| Formula | Space group | System | Functional | Remark | Result |
|---|---|---|---|---|---|
| CaPt5Y4(101) surface | P4/mmm | film thickness 13.5 Å | r2SCAN | - | vacuum work function 3.66 eV |
| Na2CdSiSe3S | Cm | - | AM05 | - | electron band mass 0.21 m0 |
| Ca2CuF8 | C2/m | - | GAM | - | net spin moment 0.09 μ_B/atom |
| Al5Sb3Te3 | Pm | - | r2SCAN | - | lattice constant a 4.298 Å; unit cell dimension b 12.91 Å; unit cell dimension c 6.165 Å |
| HfVGe | P4/nmm | (001) surface, 7.2 Å film | PET-OMAD-S (machine-learned potential) | - | surface energy per unit area 1.94 J/m^2 |
| As4La5S(110) surface | I4/mmm | film thickness 6.1 Å | HSE06 | - | calculated energy band gap 0.00 eV |
| ScSe2Y(11-20) surface | R3m | film thickness 5.7 Å | PBEsol | - | surface energy per unit area 1.07 J/m^2 |
| AgAu15In4 | P4/mmm | In-site Sn (site 2 of 2), 1 out of 8 | r2SCAN | - | density of states within about 0.4 eV of the Fermi energy 0.308 states/eV per atom |
| Al2As5B2In(11-20) surface | R3m | film thickness 5.7 Å | BEEF-vdW | doubtful: it includes the strain energy of another functional's geometry | surface energy per unit area 0.38 J/m^2 |
| Y3Si2 | P4/mbm | Al substituting for Si, 12.5% Al | HSE06 | - | density of states within about 0.4 eV of the Fermi energy 0.609 states/eV per atom |
| W3MoCr2 | P4/mmm | (101) surface, 8.7 Å film | r2SCAN+rVV10 | doubtful: a missing or small moment may come from starting with too little spin, or none | surface energy per unit area 4.12 J/m^2 |
| Mo4SSe2Te5 | P3m1 | - | PBEsol+DMFT | - | largest persistent d-electron local moment in the paramagnet 0.095 μB; maximum equal-time d-shell moment 1.778 μB |
| Ac2BrILa4O8 | I4/mmm | - | r2SCAN | - | formation enthalpy -3.55 eV/atom |
| S6SeZn7 | R3m | neutral missing S atom (site 2 of 6), 42 atoms/cell | HSE06 | - | average outward relaxation of the first-neighbor shell around the defect -0.229 Å; largest displacement of a host atom 0.495 Å |
| MgY2(001) surface | Cmcm | film thickness 10.8 Å | HSE06 | - | density of states within about 0.2 eV of the Fermi energy 1.124 states/eV per atom |
| As3Ga2In | C2221 | In-site Pb, 1 out of 4 | rMS-RPBEl | - | calculated E_LUMO − E_HOMO 0.000 eV |
| Sc8C3N | R-3m | neutral Sc vacancy (next to 2 C and 1 N), 24-atom cell | r2SCAN | - | average outward relaxation of the first-neighbor shell around the defect 0.160 Å; largest displacement of a host atom 0.194 Å |
| Cu2Ga2Te3S | C2 | - | r2SCAN | - | crystal density 5.677 g/cm^3; mean distance to the closest neighbouring atom 2.414 Å; lattice constant a 12.95 Å; unit cell dimension b 5.865 Å; unit cell dimension c 5.849 Å; β (conventional cell) 116.2 degrees |
| TiNb2Mo3 | Cmm2 | (010) surface, 9.0 Å film | HSE06 | - | vacuum work function 4.60 eV |
| Cs4O4Rh(010) surface | C2/m | film thickness 13.2 Å | PBEsol | - | electron affinity χ 3.09 eV |
| Pt3SeTe5 | P31m | neutral missing Te atom (site 2 of 2), 27-atom supercell, referenced to the pure elements | r2SCAN | - | energy of formation 1.67 eV |
| Cu2PtRh(11-20) surface | R3m | film thickness 6.6 Å | SOGGA | - | vacuum work function 4.69 eV |
| CdInSSb(11-20) surface | R3m | film thickness 8.8 Å | LDA | - | ionization energy 5.33 eV |
| Al2AsIn2Sb3 | P1 | - | r2SCAN+SOC | - | hole eff. mass (directional harmonic avg.) 0.102 m0 |
| stibnite S3Sb2 | Pnma | S-site C (2-fold site), 1 out of 24 | vdW-DF-C09 | doubtful: it includes the strain energy of another functional's geometry | energy of substitution 5.48 eV |
| AlCo2Cu2(001) surface | I4/mmm | film thickness 14.2 Å | PBEsol | - | mean distance to the closest neighbouring atom 2.424 Å; geometric slab thickness excluding atomic radii 12.73 Å; smallest interatomic separation 2.417 Å |
| PtTa(110) surface | P4/mmm | film thickness 13.8 Å | PBEsol | - | vacuum work function 4.57 eV |
| Fe3Mn2Ni5 | P2/m | neutral missing Fe atom (next to 3 Fe, 1 Mn and 8 Ni), 30 atoms/cell | SOGGA11 | doubtful: the cells may be in different spin or electronic states, so their differences needn't come from the stated change | density of states within about 0.4 eV of the Fermi energy 1.186 states/eV per atom |
| Pt2ZnSi2 | C2/m | (110) surface, 8.2 Å film | PBEsol | - | mean distance to the closest neighbouring atom 2.403 Å; geometric slab thickness excluding atomic radii 7.255 Å; smallest interatomic separation 2.331 Å |
| In5Ga3Se7S | P1 | Si substituting for Ga (site 2 of 3), 1 in 6 | r2SCAN+D3(BJ) | - | lattice constant a 3.942 Å; unit cell dimension b 6.726 Å; unit cell dimension c 16.92 Å; average of the 4 shortest interatomic distances from the doping site 2.440 Å; volume change per atom 0.050 % |
| InAlPSb | P21/m | - | PBEsol | - | lowest zone-centre optic mode frequency (negative when imaginary) 20.45 1/cm |
| Pt2Se10Ta2Zr | P3m1 | Pt-site Sb (site 2 of 2), 1 out of 6 | r2SCAN+D3(BJ) | - | lattice constant a 3.641 Å; unit cell dimension c 30.04 Å; average of the 6 shortest interatomic distances from the doping site 2.683 Å; volume change per atom 1.314 % |